formula & system & functional & remark & quadrupolar coupling constant of ⁹¹Zr [MHz] & atomic spin population (Voronoi partitioning) [electrons] \\
\hline
monoclinic zirconia & substitutional Al impurity at the Zr site, charge +1, spin 1, about C1 symmetry, nucleus: Zr with 7 O at 2.03 to 2.28 Å, 2.28 Å from the atom with the most spin & r²SCAN on HSE06 geometries & a lower, rearranged state exists & -42.6 & -0.023 \\